Simulation summary

## phosphosilicate glass (PSG) with P:Si = 1:8 (Si<sub>32</sub>P<sub>4</sub>O<sub>74</sub> model), reaction P=O + HCl → P(Cl)-OH of one molecule with one P=O bond, at one 1.45 Å bond picked as typical, with the attacked P bonded to O at 1.45, O at 1.57, O at 1.58 and O at 1.58 Å, and the double bond's O to 1 P, in the product
r²SCAN+rVV10 results
remark: the glass is a bond-switching model
partial charge of the attacked phosphorus from Bader analysis: 3.55 e
Bader charge on the O atom of the double bond: -1.41 e
net atomic charge of the molecule's Cl from Bader analysis: -0.57 e
QTAIM charge of the transferred H atom: 0.66 e